First-principles data

monoclinic BiGaSb2O8 (C2/c) / r2SCAN / formation energy -1.7 eV/atom
Pt3S2 (R-3m) / r²SCAN+rVV10, for the best-conducting or the mean polarisation (remark: above a zero of ε1 at 3.46 eV that is too damped to count) / energy of the lowest plasmon for the best-conducting or the mean polarisation 16.46 eV
rhombohedral In3O3N (R-3m) / r2SCAN / volume 14 Å³/atom
rhombohedral BiGeTe3 (R-3), temperature: 900, bands: hse06, doping: 20 / r²SCAN's bands fitted to HSE06's (with spin-orbit coupling) / band gap of the bands used, in HSE06 with spin-orbit coupling, negative for an overlap 0.36 eV
hexagonal RbBeP (P63/mmc) / r²SCAN+rVV10 / shear modulus 37 GPa / Young's modulus 88 GPa
Ag2Sn2Te3 (R-3m) / HSE06+D3 / net magnetic moment 0.0 μB/atom
monoclinic SiC3 (C2/m) / r2SCAN / bulk modulus 87 GPa
monoclinic CmVO4 (P21/c) / r²SCAN+U / bulk modulus 113 GPa
monoclinic HgCdAs4 (Pc) / r²SCAN+rVV10 / density 6.28 g/cm³ / energy above competing phases 40 meV/atom / cohesive energy 2.41 eV/atom
orthorhombic NiO2 (Pbcn) / r2SCAN / density 5.90 g/cm³ / cohesive energy 4.23 eV/atom / states at Fermi level 0.216 per eV per atom
hexagonal BaAg3AuCd (P-6m2), (10-10) face / r2SCAN / surface energy 0.7 J/m2
triclinic K3GeBS5 (P-1), temperature: 300 / Boltzmann equation in r²SCAN / mean width of the phonons, as a share of their frequency, at 300 K by the Boltzmann equation in r2SCAN 9.99 %